Simulation summary

Crystal & Symmetry & Method & Remark & Enthalpy of formation [eV atom⁻¹] \\
\hline
LiRbKAs & F-43m & r2SCAN & - & -0.2 \\
BeZnGe2As4 & I-4 & r2SCAN & - & -0.2 \\
VPtS$_3$Te & P3m1 & rVV10 & - & -0.5 \\
Ti$_2$Ta$_3$WC$_3$ & P3m1 & SOGGA & - & -0.6 \\
Li$_2$CrInO$_4$ & C2/m & TM & doubtful: it includes the strain energy of another functional's geometry & -2.0 \\
V2W2CN & I-4m2 & LDA & doubtful: it includes the strain energy of another functional's geometry & -0.5 \\
Mg4Zn3HgAs4 & P1 & r2SCAN & - & -0.4 \\
Pd$_6$Cu$_2$AuZn$_3$ & Cmmm & r2SCAN & - & -0.4 \\
SnF3 & Fm-3m & rSCAN & doubtful: it includes the strain energy of another functional's geometry & -2.6 \\
Ti$_2$WC$_2$Si & P3m1 & PET-MAD-S 1.6 (machine-learned potential) & - & -0.6 \\
Nb$_5$Zn & P$\bar{6}$2m & PET-MAD-S 1.6 (machine-learned potential) & - & 0.2 \\
In6AlAs6Sb & R3m & AM05 & doubtful: it includes the strain energy of another functional's geometry & -0.2 \\
Cu2SnSb & R-3m & LDA & - & 0.2 \\
Ti4C2GeSn & P-6m2 & BEEF-vdW & - & -0.8 \\
Sn4GeTe5 & I4 & HSE06 & - & -0.2 \\
InGa$_2$PAs$_2$ & Cm & LDA & - & -0.3 \\